crystal & system & functional & remark & result \\
\hline
hydroxylated wurtzite ZnO(0001), with 5.6 bridging OH per nm² & surface Zn atom (bonded to 4 O; 1.3 Å below the adsorbate-free surface's top heavy atom; one of 2 alike) beside intact adsorbed CO2, coverage 0.92 per nm² & r2SCAN on r2SCAN+rVV10 geometries & the slab has an unscreened polarization field; a bond of the surface opens & atoms-in-molecules (AIM) charge on Zn in the ground state 1.29 e; Zn Bader charge (core-hole state, incl. hole charge) 1.88 e; range of initial-state Zn 2p3/2 core-level shifts among like atoms (max − min) 0.23 eV \\
interstitial H in amorphous In2O3 (in cells of 150 atoms) & mean over sites & HSE06 (relaxed in HSE06) & a learned potential made the glass; not checked against measurements & lowest single-hop barrier, charge +1, proton hopping to another O 0.78 eV \\
amorphous ternary oxide containing indium and gallium in a mole ratio of 1 to 2 & O atom (bonded to 3 Ga; 3.21 Å from the defect) at an O vacancy holding two H (charge +2; as one H on metal and a hydroxyl; the missing O was bonded to 2 In and 1 Ga; nearest metals Ga at 1.9 Å, In at 2.7 Å, Ga at 3.0 Å, Ga at 3.2 Å and In at 3.4 Å) & DFT (r2SCAN) & such values missed their lab check; a learned potential made the glass & ¹⁷O quadrupolar coupling constant C_Q 6.24 MHz; asymmetry η$_{Q}$ of the quadrupole coupling tensor 0.12 \\
clean TiN(100) slab & band of the C-H stretch of CH3 bonded to Si (2 modes per cell) at the reacting site after the step SiMe3Cl → SiMe3* + Cl*, lateral cell size 1.2 nm² & rev-vdW-DF2 & such values missed their lab check in r2SCAN+rVV10; the product may have lower forms & intensity-weighted band center in the harmonic approximation 2956 cm^-1 \\
monolayer graphene in vacuum & one impact of a neutral 5 eV F atom, incident along the normal, aimed at a point 0.1 Å from the highest C atom, on a line that passes 0.10 Å from C at the top and 1.36 Å from C at the top, slab at 0 K, depths below the host's highest atom, negative above it & r2SCAN molecular dynamics & the total energy wasn't well conserved; one trajectory, not a mean & slab kinetic energy at 94.6 fs 2.71 eV \\
gas-phase ion-pair formation e⁻ + ZrF(NMe2)2 → ZrF(NMe2)⁻ + NMe2⁺ (rearranged) + e⁻ & - & PBE0-D3(BJ)//ωB97X-D3(BJ) & not checked against measurements & minimum energy thermochemically required for the reaction at 0 K 9.24 eV \\
unmodified iridium (111) & ordered monolayer of the thiol C11H22S (R-SH → RS* + ½ H2, R = undec-10-enyl), surface density 4.49 molecules per nm², 2 in each cell & r2SCAN+rVV10 on rev-vdW-DF2 geometries & not checked against measurements & substrate workfunction (WF) before SAM deposition 5.64 eV \\
amorphous InGaZnO_x (In/Ga/Zn molar ratio 2/3/1) & O atom (neighbours Ga at 1.89 Å (which has 4 O), Ga at 1.97 Å (4 O), In at 2.20 Å (5 O); 1.97 Å from the defect) at an O vacancy (charge +2; the missing O was bonded to 1 In and 2 Ga; nearest metals Ga at 2.0 Å, In at 2.0 Å, Ga at 3.0 Å, Ga at 3.1 Å and Ga at 3.5 Å) & HSE06 ΔSCF on r2SCAN geometries & not checked against measurements; a learned potential made the glass; without the cell's charged background, about 0.2 eV higher per unit of positive charge & ΔBE(O 1s) relative to the O mean in the defect-free film 0.70 eV \\
SiH$_{3}$N(CH$_{3}$)$_{2}$* → SiH$_{2}$N(CH$_{3}$)$_{2}$* + H* over Si-terminated tetragonal MoSi$_{2}$(112) in the presence of 8.1 CO per nm² & simulation cell of 1.24 nm² in the surface plane & harmonic transition-state theory on rev-vdW-DF2 & this method missed its lab check on clean surfaces' barriers; the layer has a lower arrangement that the search missed; the surface itself rearranges; counts from the reactant's rearranged layer; the top may be too high, as its layer is in a higher form than the reactant's; may include a further rebuilding of the surface; only an estimate, as no saddle converged; may be too fast, as any rise to the separated fragments isn't counted & log10 of the probability of reaction per impinging gas molecule at 300 °C, provided the layer does not block it -10.1 \\
amorphous InGaZnO_x (In/Ga/Zn molar ratio 5/1/3) & O atom (bonded to 1 In, 1 Ga and 2 Zn; 2.61 Å from the defect) at an O vacancy holding two H (charge +2; as one H on metal and a hydroxyl; the missing O was bonded to 2 In and 2 Zn; nearest metals In at 1.9 Å, Zn at 2.1 Å, Zn at 2.2 Å, In at 2.6 Å and Zn at 3.7 Å) & HSE06 on r2SCAN geometries & such values missed their lab check; a learned potential made the glass & ¹⁷O quadrupolar coupling constant C_Q 2.91 MHz \\
HF/Si(111)-(2×2) (adatoms plus rest atoms) at 2.0 HF nm⁻², from the clean surface & lateral cell area of 1.53 nm² & HSE06//r2SCAN+rVV10 & a rebuilt layer, which a real surface needn't reach; r2SCAN+rVV10 missed its lab check on level shifts & energy of the highest occupied electronic state in the slab's upper half, with the vacuum level at zero -5.69 eV; LUMO energy of the top half of the slab with respect to the vacuum level -4.08 eV \\
reaction Ta(NH2)(Cp)* + H* → Ta(NH2)* + CpH* on N-terminated ε-TaN(10-11) & - & optB88-vdW//rev-vdW-DF2 & the same calculation in rev-vdW-DF2 missed its lab check; the surface itself rearranges; a much lower path may exist; the path's real top is probably higher; only an estimate, as no saddle converged & transition-state energy relative to the separately adsorbed reactants 3.13 eV \\
amorphous InGaZnO_x (In/Ga/Zn molar ratio 3/1/1) & Ga atom (with a share of the trapped electrons; neighbours O at 1.90, 1.91, 2.09 and 2.21 Å; nearest metal In at 2.65 Å; 1.59 Å from the defect) at an O vacancy (charge 0; the missing O was bonded to 1 In and 2 Ga; nearest metals In at 1.5 Å, Ga at 1.6 Å, Ga at 2.4 Å, Zn at 2.7 Å and In at 3.4 Å) & HSE06 ΔSCF on r2SCAN geometries & not checked against measurements; a learned potential made the glass & ΔBE(Ga 2p) relative to the Ga mean in the defect-free film 0.15 eV \\
La-substituted polar orthorhombic HfO$_{2}$ with La on 6.25% of cation sites and 1.56% of the O sites vacant to compensate it & (111) film, -1% biaxial strain, Hf$_{30}$La$_{2}$O$_{63}$ SQS cell, homogeneous polarization switching with polar and spacer layers interchanged & DFT (LDA) & the same calculation in r2SCAN+rVV10 missed its lab check; real films switch at far lower fields & E$_{c}$,int from the path's maximum slope, forward direction 10.2 MV/cm; intrinsic E$_{c}$ from the steepest slope of the path (backward) 9.4 MV/cm \\
amorphous Ga2O3 & Ga atom (bonded to 5 O; 3.76 Å from the defect) at interstitial H (charge -1; as H on metal; nearest metals Ga at 1.6 Å, Ga at 2.3 Å, Ga at 3.0 Å, Ga at 3.1 Å and Ga at 3.2 Å) & HSE06 on r2SCAN geometries & such values missed their lab check; a learned potential made the glass; usually not the lowest form at this charge & ⁷¹Ga quadrupolar coupling constant C_Q 9.4 MHz \\
hexagonal La$_{2}$O$_{3}$ with a bare (0001) surface & O atom (bonded to H and C, and to La of the surface; donating an H bond to O) of intact adsorbed acetylacetone (enol), adsorbed at an areal density of 0.83/nm² & r2SCAN on r2SCAN+rVV10 geometries & at best metastable, as a reacted form is lower; a little less sure, as it converged slowly & O Bader charge (core-hole state, incl. hole charge) -0.76 e; adsorbate Bader electron gain in the core-hole state (overstates charge transfer) 0.24 \\